Crystal & Space group & Theory & Result & observed \\
\hline
Cu1 F6 K1 Ni1 & F$\bar{4}$3m & r2SCAN meta-GGA & D$_{calc}$ 3.98 g/cm³; ΔE vs. competing phases 2 meV per atom; atomisation energy per atom 3.87 eV atom⁻¹ & - \\
Br5 Mn1 Mo1 & C222$_{1}$ & r2SCAN+U+rVV10 & D$_{calc}$ 4.43 g/cm³ & - \\
Cl7 O1 P1 & Cm & r2SCAN+D4 & D$_{calc}$ 1.87 g/cm³; ΔE vs. competing phases 26 meV per atom & - \\
Mn1 Na1 O2 & Pmmn & PBE+U & D$_{calc}$ 4.02 g/cm³ & density = 4.2 g/cm³ (β) \\